## LaPdGe (I41md)
r²SCAN results
heat of formation: -1.0 eV/atom

## CdIn2Cl2F2 (C2/m)
r2SCAN+rVV10 results
heat of formation: -1.7 eV/atom

## monoclinic Ca3 Ga4 Ge2 (C2/m, monoclinic)
r²SCAN results
heat of formation: -0.6 eV/atom

## tetragonal Co4 Ga8 Sc1 (I4/mmm, tetragonal)
r²SCAN results
heat of formation: -0.3 eV/atom

## orthorhombic Cu2 K2 Te5 (Cmcm, orthorhombic)
r2SCAN+rVV10 results
heat of formation: -0.5 eV/atom

## tetragonal B2 Co2 Zr1 (I4/mmm, tetragonal)
r²SCAN results
heat of formation: -0.6 eV/atom

## monoclinic C13H15NO3 (Cc, monoclinic)
r2SCAN+rVV10 results
heat of formation: -0.2 eV/atom

## tetragonal Ag1 Co1 Pd6 (P4/mmm, tetragonal)
r²SCAN results
heat of formation: 0.0 eV/atom

## triclinic As2 Ba2 Mn1 O8 (P-1, triclinic)
r2SCAN+U results
heat of formation: -2.3 eV/atom

## tetragonal As1 Co1 Ta4 (I422, tetragonal)
r²SCAN results
heat of formation: -0.4 eV/atom

## tetragonal B1 Ir2 Pd1 Y1 (P4/mmm, tetragonal)
r²SCAN results
heat of formation: -0.7 eV/atom

## triclinic C24H16Cu2FeI4N8 (P-1, triclinic)
r2SCAN+rVV10 results
heat of formation: 0.1 eV/atom

## orthorhombic Al4 Hf1 La1 Ni2 (Amm2, orthorhombic)
r²SCAN results
heat of formation: -0.5 eV/atom

## Hf2MnGa2 (C2/m)
r²SCAN results
heat of formation: -0.5 eV/atom

## orthorhombic ordered K1.5Na0.5Po (Ibam, orthorhombic)
r2SCAN+rVV10 results
heat of formation: -1.0 eV/atom

## orthorhombic Ac1 Ni1 Zn2 (Cmcm, orthorhombic)
r²SCAN results
heat of formation: -0.3 eV/atom

## monoclinic Ga1 La1 P1 (C2/m, monoclinic)
r2SCAN+rVV10 results
heat of formation: -1.1 eV/atom

## orthorhombic Al1 Fe6 Hf5 (Immm, orthorhombic)
r²SCAN results
heat of formation: -0.1 eV/atom

## Hf4VN4 (I4/m)
r²SCAN results
heat of formation: -1.6 eV/atom

## monoclinic La3 S2 Te2 (C2/m, monoclinic)
r2SCAN+rVV10 results
heat of formation: -2.1 eV/atom

## orthorhombic Pd1 Rb2 S4 V1 (Fddd, orthorhombic)
r2SCAN+rVV10 results
heat of formation: -1.1 eV/atom

## monoclinic Si2 Y2 Zn1 (C2/m, monoclinic)
r²SCAN results
heat of formation: -0.7 eV/atom

## orthorhombic Ag2 Rh1 Sc3 (Cmmm, orthorhombic)
r²SCAN results
heat of formation: -0.5 eV/atom

## triclinic C15H14CuIN6O2 (P-1, triclinic)
r2SCAN+rVV10 results
heat of formation: 0.0 eV/atom

## triclinic Ag2 Au1 Cl8 Np1 (P-1, triclinic)
r2SCAN+rVV10 results
heat of formation: -1.2 eV/atom

## Y3Ru2Zn3 (Cmcm)
r²SCAN results
heat of formation: -0.4 eV/atom

## tetragonal Mg1 Mn4 Pd15 (P4/mmm, tetragonal)
r²SCAN results
heat of formation: -0.4 eV/atom

## monoclinic Cu1 Ir2 Y2 (C2/c, monoclinic)
r²SCAN results
heat of formation: -0.7 eV/atom

## orthorhombic Al4 La2 Pt3 Si2 (Cmmm, orthorhombic)
r²SCAN results
heat of formation: -1.1 eV/atom

## tetragonal Br4 Cs2 I2 Ir1 (I4/mmm, tetragonal)
r2SCAN+rVV10 results
heat of formation: -1.1 eV/atom

## orthorhombic Cs1 Mg1 Se3 Y1 (Cmcm, orthorhombic)
r2SCAN+rVV10 results
heat of formation: -1.8 eV/atom

## orthorhombic Au1 Pt2 Zn4 (Cmmm, orthorhombic)
r²SCAN results
heat of formation: -0.5 eV/atom